the RPA on a reaction (on r²SCAN's orbitals) gives GaGe2Sb (space group I-42d) a RPA reaction energy for loss of solid Sb of -0.05 eV per Sb atom.